- a-In–Ga–Zn–O with cation ratio In:Ga:Zn = 3:1:1, O atom (bonded to 1 In and 2 Ga; to 2 In and 2 Ga without the defect; 3.61 Å from the defect) at an O vacancy (charge +2; the missing O was bonded to 2 In and 2 Zn; nearest metals Zn at 2.2 Å, In at 2.5 Å, Zn at 2.6 Å, In at 2.7 Å and Zn at 3.6 Å): LAK on r2SCAN geometries (remark: such values missed their lab check; a learned potential made the glass) ¹⁷O quadrupole coupling constant (C_Q) 4.59 MHz
- hydroxylated m-HfO2(-111) with 2.3 terminal and 2.3 bridging OH groups per nm², band of the bend of OH bonded to two Hf (mixed with the bend of SiH bonded to Hf and two O; the 2nd highest in wavenumber of 4 such; one mode per cell) at the reacting site after the step O-H* + SiH3(NSi2H6) → O-SiH3* + disilazane, 1.3 nm² supercell: rev-vdW-DF2 (remark: not checked against measurements; the product may have lower forms) IR intensity per cell from the dynamic dipole normal to the surface 2.2 km/mol
- fourth transition state in the aqueous cleavage of the Ge-N bond of GeF3-NH2 (a cluster model of the oxidised surface of a nitride of Ge) by water, 3 further explicit waters, in pure water, associative path; at this point: Ge-O forms: B3LYP-D4/C-PCM interatomic distance r(Ge-N) for the bond to the departing group 1.994 angstrom, imaginary frequency (absolute value) 88 cm⁻¹, forming Ge–O bond distance 3.159 angstrom, ∠(incoming group···central atom–leaving group) 91 degrees
- the gas-phase protolysis Hf(CH3O)4 + CH3SH → Hf(CH3O)3(CH3S) + CH3OH: PBE0-D3(BJ)//ωB97X-D3(BJ) (remark: the same calculation in ωB97M-V missed its lab check on activation energies; the saddle lies below the separated products) activation enthalpy at 298 K relative to the separated reactants on the singlet surface 4.5 kJ mol⁻¹
- 180° ferroelectric domain wall parallel to (010) in the polar orthorhombic (Pca2_1) phase of Hf0.982Si0.018O2, tetragonal mode changing sign across the wall, no offset between polar layers, locally Pbca, one random occupation of a 168-site cell: HSE06 on r2SCAN+rVV10 geometries (remark: not checked against measurements) domain wall energy per unit area -11 mJ/m²
- vacancy-compensated Nd-doped ZrO2 (monoclinic, P21/c) with 6.25% Nd on cation sites and 1.56% vacancies on O sites, -2% biaxial strain relative to the polar phase's (001) plane, lowest-energy orientation for this phase, one Zr30Nd2O63 SQS cell: r2SCAN+rVV10 mean Bader net atomic charge on neodymium 2.19 e, mean Bader net atomic charge on zirconium 2.67 e, mean Bader net atomic charge on oxygen -1.34 e
- a-In–Ga–Zn–O with cation ratio In:Ga:Zn = 2:1:2, O atom (bonded to 1 In, 1 Ga and 1 Zn at 1.93 to 2.10 Å), quenched sample no. 7, free of defects: r2SCAN (remark: such values missed their lab check; a learned potential made the glass) ¹⁷O quadrupole coupling constant (C_Q) 3.11 MHz, electric field gradient asymmetry parameter 0.29
- a-Ta2O5 functionalized with OH at 4.7 groups/nm², Zr atom (in C6H18N3Zr; bonded to 3 N, and to 2 O of the surface) of the adsorbed product of the step O-H* + Zr(NMe2)4 → O-Zr(NMe2)3* + HNMe2, coverage = 0.79/nm2: HSE06 ΔSCF on r2SCAN+rVV10 geometries (remark: its lab check passed, but had no case like this; one small patch, and a learned potential made the glass; the surface is metastable, as it has a lower form; its calibration, in a metal, may not carry over; the product may have lower forms; less sure for a transition metal in a compound) BE(Zr 3d5/2) relative to E_vac of the surface prior to adsorption (single-line experimental calibration) 185.35 eV